| Compound | System | Theory | Remark | Hafnium 4f7/2 ionisation energy referred to the adsorbate-free surface's vacuum level after calibration against a single measured line [eV] |
|---|---|---|---|---|
| a-HfO₂ functionalized with OH at 6.7 groups/nm² | surface Hf atom (bonded to 6 O, and to O of the adsorbate; 3.2 Å below the adsorbate-free surface's top heavy atom) beside intact adsorbed EtCOOH, coverage 0.84 per nm² | r2SCAN ΔSCF on r2SCAN+rVV10 geometries | its lab check passed, but had no case like this; one small patch, and a learned potential made the glass; its calibration, in a metal, may not carry over; less sure for a transition metal in a compound | 20.91 |